Computed values

tetragonal Rb3NiO2 (P42/mnm, #136), cobalt on the nickel site (CoNi), sublattice concentration 1/4; DFT (PBEsol); density of states within about 0.4 eV of the Fermi level 0.417 states/eV per atom; spin polarisation near the Fermi level -98.31 %; net spin moment of the cell 5 μB; largest spin moment on one atom 1.652 μB
tetragonal Nb2Pd (100) surface (I4/mcm, #140), 9.5 Å slab; BEEF-vdW; density of states within about 0.2 eV of the Fermi level 1.198 states/eV per atom
rhombohedral CsAuF6 (11-20) surface (R-3m, #166), 4.0 Å slab; HSE12; computed smallest direct gap 5.311 eV
Ti2CSb (P63/mmc), (10-10) surface, 13.9 Å film; hybrid DFT (HSE06); computed band gap 0.00 eV
Pt2Pd3 (I4/mmm), Au substituting for Pd (next to 8 Pd and 4 Pt), 1 in 15; rev-vdW-DF2 (remark: doubtful: it includes the strain energy of another functional's geometry); substitution energy 0.01 eV
Ag8Cu, (001) slab, slab thickness ca. 11 Å, Miller indices {311} in the underlying cubic lattice, Zn substitution at the outermost Ag positions; DFT (r2SCAN); density of states within about 0.2 eV of the Fermi level 0.329 states/eV per atom
monoclinic Li2HgHF6 (100) surface (C2/m, #12), 11.2 Å slab; DFT (r2SCAN); electron affinity 7.90 eV
monoclinic K2MgZrS4 (P2/m, #10); WC; computed band gap 1.16 eV
monoclinic Hf2STe3 (Pm, #6), arsenic on the tellurium site (AsTe) (site 2 of 3), sublattice concentration 1/12; HSE06+D3(BJ); density of states within about 0.4 eV of the Fermi level 0.164 states/eV per atom
NiAs-type BaO (P63/mmc), (11-20) surface, 11.2 Å film; SCAN+rVV10; electron affinity 0.72 eV [measured: BaO (Fm-3m): electron affinity = 1 eV]
Rh5Pt2 (I4/mmm), (101) surface, 8.0 Å film; DFT (r2SCAN); density of states within about 0.2 eV of the Fermi level 1.632 states/eV per atom
NiAs-type PdTe, phosphorus on the palladium site (PPd), sublattice concentration 1/16; SG4; density of states within about 0.4 eV of the Fermi level 0.535 states/eV per atom